First-principles data

When Sb(0001) on MoO2(010) (tugarinovite structure) is calculated with r2SCAN+rVV10, the contact angle is 63 °.
We ran r2SCAN+rVV10 on HgGe4Br8 (C2/m) and found that its electric field gradient (EFG) Vzz at mercury nuclei is 1.67 ×10²¹ V/m², its asymmetry parameter η of the Hg EFG tensor is 0.39, its Hg quadrupolar coupling magnitude is 15.6 MHz and its highest pure quadrupole resonance frequency of mercury is 7.99 MHz.
We ran r2SCAN+U on H2 Mn1 O7 P2 (C2/c, monoclinic) (for T = 600 K) and found that its percentage of the inverse lifetime of heat-carrying phonons due to four-phonon collisions is 16 and its coherences' conductivity κC as a percentage of total lattice thermal conductivity is 35.
We ran r2SCAN meta-GGA on Al1 Au1 Pd1 Zn1 (P4mm, tetragonal) and found that its electric field gradient (EFG) Vzz at gold nuclei is -5.19 ×10²¹ V/m² and its asymmetry parameter η of the Au EFG tensor is 0.00.
When the 193Ir Mössbauer spectrum of Ir1 Ni1 Sn2 Sr1 (I-4m2, tetragonal) is calculated with r2SCAN meta-GGA, the nuclear quadrupole splitting of Ir is -1.35 mm/s, the electric field gradient (EFG) Vzz at iridium nuclei is -8.76 ×10²¹ V/m² and the asymmetry parameter η of the Ir EFG tensor is 0.00.
When Au2 La2 Zn15 (R-3m, rhombohedral) is calculated with r2SCAN meta-GGA, the electric field gradient (EFG) Vzz at gold nuclei is 2.37 ×10²¹ V/m² and the asymmetry parameter η of the Au EFG tensor is 0.00.
We ran r2SCAN+rVV10 on Ba8 Pd2 Rh1 (C2/m, monoclinic) and found that its net magnetic moment μ is 0.00 μB/atom.
When Cl1 Cu1 La1 O7 Ta2 (P4/mmm, tetragonal) is calculated with r2SCAN+U, the Néel point is 37 K, the magnetic transition temperature (MFA) is 71 K, the paramagnetic Curie temperature θp is -84 K, the bandwidth of the spin-wave dispersion is 40 meV, the maximum magnon velocity is 21 km/s and the lowest magnon propagation speed is 11 km/s. In the lab, Cl1 Cu1 La1 O7 Ta2 (P4/mmm) shows a Néel temperature of 7 K and a Curie-Weiss temperature of -1.2 K.
When As1 Cu1 In2 S2 (I-4m2, tetragonal) is calculated with GW (G₀W₀@HSE06), the calculated smallest direct gap is 0.77 eV.
We ran r2SCAN with HSE06 band edges on K on Ba's site in Ba2ScO3F (I4mm) (site 2a at 0 0 0, in the growth that favours it most) (remark: further charges may be stable) and found that its energy of defect formation with the Fermi level at the gap centre is -0.48 eV.
We ran r2SCAN with HSE06 band edges on a Si dopant on a vanadium site in brannerite-type MgV₂O₆ (in the growth limit that most favours this defect) and found that its energy of defect formation with the Fermi level at the gap centre is 2.21 eV.
We ran r2SCAN with spin–orbit coupling on C₆H₁₆Cl₄MnN₂ (P2₁/m, monoclinic) and found that its Mn orbital moment for magnetization along [3 0 −1] is 0.005 Bohr magnetons and its mL(Mn) with the spin axis along [0.45 0 1] is 0.005 Bohr magnetons.